Ba<sub>3</sub>Y<sub>2</sub>Si<sub>3</sub>O<sub>12</sub> (space group Ia-3d, #230) by r2SCAN -> modulus of elasticity in shear 57 GPa, E 148 GPa